DFT results

Within HISS, ScInZr2N4 (Cmmm) is found to have a near-Fermi-level density of states (DOS, window half-width ≈ 0.2 eV) of 0.195 states/eV per atom.